{"formula": "Sn6GeSi5", "sg": "P3m1", "case": "under biaxial strain of -1.5% in the (11-20) plane", "xc": "GFN1-xTB (tight binding)", "average volume per atom [Å^3/atom]": 27.2}
{"formula": "magnesium copper zinc phosphide (Mg3Cu2Zn2P4)", "sg": "P-3m1", "case": "-1.6% uniaxial deformation along [11-20]", "xc": "HSE06 hybrid DFT", "average DOS within approximately ±0.4 eV of the Fermi level [states/eV per atom]": 0.030}
{"formula": "indium gallium nitride (In2Ga5N7)", "sg": "R3m", "xc": "GFN1-xTB (tight binding)", "shear modulus (VRH average) [GPa]": 44.41, "modulus of elasticity (Hill average) [GPa]": 114.8, "elastic modulus C11 [GPa]": 154.8, "elastic modulus C12 [GPa]": 60.12, "elastic modulus C13 [GPa]": 55.57, "elastic modulus C33 [GPa]": 178.3}
{"formula": "Pd5Sn intermetallic", "sg": "C2/m", "xc": "GGA-PBEsol", "average DOS within approximately ±0.2 eV of the Fermi level [states/eV per atom]": 0.601}